Simulation summary

With PET-MAD, anharmonic (SCPH), on a structure that the potential relaxed and DFT didn't, we obtain for BiPd₄Sb₁₂ (Im3̄, #204) (temperature: 30) a static frequency of the softest supercell mode at 30 K from SCPH with an MLIP of -7 cm-1, a static-limit frequency of the lowest-lying mode that doubles the unit cell, from SCPH at 30 K with a machine-learned force field of -7 cm-1, a static ω(Γ) of the lowest optical branch at T = 30 K (SCPH, MLIP) of 20 cm-1, a degree of anharmonicity at 30 K with zero-point vibrations included (SCPH, ML potential) of 0.17, a MLIP-based SCPH volume V at T = 30 K of 25.68 Å³/atom and a vibrational free energy F_vib at T = 30 K (SCPH, ML potential) of 18.0 meV atom⁻¹.